Computed values

## O3Sr2Y (space group P-3m1, #164), P-3m1 configuration, 17% heteroatomic pairs
r²SCAN results
density of states within about 0.4 eV of the Fermi level: 0.188 states/eV per atom
energy relative to the P-3m1 order with 33% unlike pairs: 10.27 meV/atom

## Ge3Mo5 (space group I4/mcm, #140), at 4 GPa
GGA-PBEsol results
density of states within about 0.4 eV of the Fermi level: 0.665 states/eV per atom

## AlFeGa4 (space group I4/mcm, #140), ε_[110] = +2%, uniaxial
GGA-PBEsol results
density of states within about 0.4 eV of the Fermi level: 0.601 states/eV per atom
spin polarisation near the Fermi level: -15.71 %
largest spin moment on one atom: 0.485 μB
energy relative to the unstrained cell: 2.113 meV/atom
uniaxial stress, positive in tension: 2.302 GPa

## Fe3PtNi2 (space group Pmma)
rev-vdW-DF2+SOC results
density of states within about 0.4 eV of the Fermi level: 0.859 states/eV per atom
largest spin moment on one atom: 2.694 μB
largest orbital moment on one atom, in size: 0.064 μB

## N3V2W (space group P3, #143)
LDA results
density of states within about 0.4 eV of the Fermi level: 0.608 states/eV per atom

## BC2Sc2Ta2 (space group P1, #1)
vdW-DF-cx results
density of states within about 0.4 eV of the Fermi level: 0.418 states/eV per atom

## Co3FeNi12 (space group P4/mmm, #123)
v2-sregTM results
density of states within about 0.4 eV of the Fermi level: 1.037 states/eV per atom
spin polarisation near the Fermi level: -70.83 %
largest spin moment on one atom: 2.889 μB

## MnSb3Zr5 (space group P63/mcm, #193), non-spin-polarized
r²SCAN results
density of states within about 0.4 eV of the Fermi level: 0.731 states/eV per atom
energy relative to the ferromagnetic start: 538.7 meV per Mn atom

## Ni3Pt4 (space group R3, #146), non-spin-polarized
GGA-PBEsol results
density of states within about 0.4 eV of the Fermi level: 1.848 states/eV per atom
energy relative to the ferromagnetic start: 32.96 meV per Ni atom

## W2MoCrN4 (space group P-6)
GGA-PBEsol results
density of states within about 0.4 eV of the Fermi level: 0.516 states/eV per atom
spin polarisation near the Fermi level: 2.26 %
largest spin moment on one atom: 0.167 μB
energy relative to the P-6m2 order: -7.162 meV/atom

## HfPbRh (space group Pnma, #62), ε_[100] = +0.75%, uniaxial
GGA-PBEsol results
density of states within about 0.4 eV of the Fermi level: 0.554 states/eV per atom
energy relative to the unstrained cell: 0.141 meV/atom
uniaxial stress, positive in tension: 0.519 GPa

## Ag7LaO12 (space group Im-3, #204)
AM05 results
density of states within about 0.4 eV of the Fermi level: 0.362 states/eV per atom

## Hf6NO (space group R-3, #148)
HSE06 results
density of states within about 0.4 eV of the Fermi level: 0.339 states/eV per atom

## CoIr2Ni3Pd2Si4 (space group Fmm2, #42), C2-type ordering
HSE06 results
density of states within about 0.4 eV of the Fermi level: 0.336 states/eV per atom

## SrNiPdAlSi (space group Pma2), on the lattice of SrNiPdGaSi
HSE06 results
density of states within about 0.4 eV of the Fermi level: 0.468 states/eV per atom

## Al9CoNbRu (space group R3, #146)
GGA-PBEsol results
density of states within about 0.4 eV of the Fermi level: 0.562 states/eV per atom
spin polarisation near the Fermi level: -21.63 %
largest spin moment on one atom: 1.035 μB

## Ag5SeTe2 (space group C2/c, #15), (001)-plane biaxial strain: +1.2%
GGA-PBEsol results
remark: doubtful: the average over energy may be far from the value at the Fermi level itself, and can even change the other way
density of states within about 0.4 eV of the Fermi level: 0.350 states/eV per atom

## GaHf3MnSb2Zr2 (space group Amm2, #38), non-spin-polarized
r²SCAN results
density of states within about 0.4 eV of the Fermi level: 0.826 states/eV per atom
energy relative to the ferromagnetic start: 2110 meV per Mn atom

## TiAu4Zn3 (space group I4/mmm)
GGA-PBEsol results
remark: doubtful
density of states within about 0.4 eV of the Fermi level: 0.470 states/eV per atom
largest spin moment on one atom: 0.687 μB
energy relative to the P4/mmm order: 25.70 meV/atom

## Mo6Ni7 (space group R-3m), +2% uniaxial strain along [1-100]
r²SCAN results
density of states within about 0.4 eV of the Fermi level: 1.142 states/eV per atom
energy relative to the unstrained cell: 3.320 meV/atom
uniaxial stress, positive in tension: 4.592 GPa

## Nb2MoReTe8 (space group P3m1)
r²SCAN results
density of states within about 0.4 eV of the Fermi level: 0.402 states/eV per atom
spin polarisation near the Fermi level: -4.65 %
largest spin moment on one atom: 0.623 μB

## In2S2ScSi (space group C2/c, #15), at 4 GPa
GGA-PBEsol results
density of states within about 0.4 eV of the Fermi level: 0.310 states/eV per atom

## CoNi3Pt4Si4 (space group Pm, #6), (001)-plane biaxial strain: -3%
GGA-PBEsol results
density of states within about 0.4 eV of the Fermi level: 0.283 states/eV per atom
energy relative to the unstrained cell: 21.16 meV/atom
mean in-plane stress, positive in tension: -8.852 GPa

## Tl-2212 (Ba2CaCu2O8Tl2), at 16 GPa
LDA results
density of states within about 0.4 eV of the Fermi level: 0.154 states/eV per atom

## Sn5Ge10Pb (space group P3m1), +2% biaxial strain in the (0001) plane, other dimensions held
r²SCAN results
density of states within about 0.4 eV of the Fermi level: 0.103 states/eV per atom
mean in-plane stress, positive in tension: 2.405 GPa

## Al3MoRu4 (space group Pmmm, #47)
SCAN+rVV10 results
density of states within about 0.4 eV of the Fermi level: 0.318 states/eV per atom

## Cr5Nb6Ni (space group Immm, #71), ε_[001] = -1.2%, uniaxial
GGA-PBEsol results
density of states within about 0.4 eV of the Fermi level: 0.942 states/eV per atom
energy relative to the unstrained cell: 0.870 meV/atom
uniaxial stress, positive in tension: -1.833 GPa

## LaLu5Ru4Ni2 (space group I4/mmm)
r²SCAN results
density of states within about 0.4 eV of the Fermi level: 0.466 states/eV per atom

## Fe5Ge7 (space group I4mm, #107)
r²SCAN results
remark: doubtful
density of states within about 0.4 eV of the Fermi level: 0.477 states/eV per atom
spin polarisation near the Fermi level: -48.50 %
largest spin moment on one atom: 2.195 μB

## Co2PdPt (space group P4/mmm, #123), spins antiparallel between neighbouring (100) planes
HSE06 results
density of states within about 0.4 eV of the Fermi level: 0.317 states/eV per atom
largest spin moment on one atom: 2.447 μB

## Ti2Ta2SSe7 (space group P3m1)
rev-vdW-DF2 results
density of states within about 0.4 eV of the Fermi level: 0.441 states/eV per atom

## InGa2NAs2 (space group P3m1)
PBEsol+D3(BJ) results
density of states within about 0.4 eV of the Fermi level: 0.139 states/eV per atom